First-principles data

bare a-InGaZnO<sub>4</sub>, surface Ga atom (bonded to 3 O, and to C of the adsorbate; 1.8 Å below the adsorbate-free surface's top heavy atom) beside intact adsorbed CO, adsorbed at an areal density of 0.86/nm²
functional: r2SCAN ΔSCF on r2SCAN+rVV10 geometries
remark: its lab check passed, but had no case like this; one small patch, and a learned potential made the glass; a bond of the surface opens
Ga 2p3/2 BE shift from the substrate signal: -0.15 eV
initial-state part of BE(Ga 2p3/2) − BE(substrate Ga 2p3/2): -0.01 eV
final-state relaxation term in BE(Ga 2p3/2) − BE(substrate Ga 2p3/2): -0.14 eV